Computed values

At the harmonic transition-state theory on rev-vdW-DF2 level, (CH3)3CNH2* → CH3C(CH2)(CH3)NH2* + H* on Mo(110) precovered with 3.6 N(CH3)2/nm² (lateral cell area: 1.12 nm²) (remark: this method missed its lab check on clean surfaces' barriers; the layer rearranges into a higher form than its reference, and a lower one may exist; may be too fast, as any rise to the separated fragments isn't counted) shows a log10 kf(200 °C) in s⁻¹ of 5.5, a log10 kf(300 °C) in s⁻¹ of 6.7, a log10 kf(400 °C) in s⁻¹ of 7.6 and a common logarithm of the reaction probability per surface collision from the gas phase at 300 °C, layer blocking not included of -10.0.

According to harmonic transition-state theory on rev-vdW-DF2, the reaction Ir(cyclo[CCH2CH2CHCHCH2CH2CH])(MeCp)* → Ir(MeCp)* + cyclo[CCH2CH2CHCHCH2CH2CH]* on Ir(111) precovered with 5.0 O per nm² (lateral cell area: 1.61 nm²) (remark: this method missed its lab check on clean surfaces' barriers; an adsorbate's ring lies on the surface, and has nearly left its metal; only an estimate, as no saddle converged) has a log10 kf(200 °C) in s⁻¹ of -8.6, a log10 kf(300 °C) in s⁻¹ of -4.7 and a log10 kf(400 °C) in s⁻¹ of -2.1.

At the harmonic transition-state theory on optB88-vdW//rev-vdW-DF2 level, the reaction Rh(cod)(Cp)* → Rh(cyclo[CH2CH2CHCHCH2CHCHCH])(Cp)* + H* on Rh(211) precovered with 7.9 NH per nm² (1.78 nm² cell, cod: 1,5-cyclooctadiene) (remark: the same calculation in rev-vdW-DF2 missed its lab check on clean surfaces' barriers; may be too fast, as any rise to the separated fragments isn't counted) shows a log10 kf(200 °C) in s⁻¹ of -0.1, a log10 kf(300 °C) in s⁻¹ of 2.1 and a log10 kf(400 °C) in s⁻¹ of 3.7.

At the harmonic transition-state theory on r2SCAN+rVV10//rev-vdW-DF2 level, N2O(ads) → N2(ads) + O(ads) on Ru(0001) at a Cl precoverage of 5.9 nm⁻² (lateral cell area: 1.02 nm²) (remark: the same calculation in rev-vdW-DF2 missed its lab check on clean surfaces' barriers; the saddle is mainly another motion than the bond's breaking) shows a log10 kf(200 °C) in s⁻¹ of 3.6, a log10 kf(300 °C) in s⁻¹ of 5.1, a log10 kf(400 °C) in s⁻¹ of 6.2, a 300 °C reverse rate constant per site at unit coverages, log10(k/s⁻¹) of -21.9 and a common logarithm of the reaction probability per surface collision from the gas phase at 300 °C, layer blocking not included of -3.7.

At the harmonic transition-state theory on optB88-vdW//rev-vdW-DF2 level, the surface reaction Al(CH3)2F_ads → Al(CH3)2_ads + F_ads on RuAl(110), Al/Ru termination (remark: the same calculation in rev-vdW-DF2 missed its lab check on barriers) shows a log10 kf(200 °C) in s⁻¹ of 5.5, a log10 kf(300 °C) in s⁻¹ of 6.9, a log10 kf(400 °C) in s⁻¹ of 7.8, a 300 °C reverse rate constant per site at unit coverages, log10(k/s⁻¹) of 11.0 and a log₁₀ of the surface reaction probability per collision from the gas phase at 300 °C of 0.0.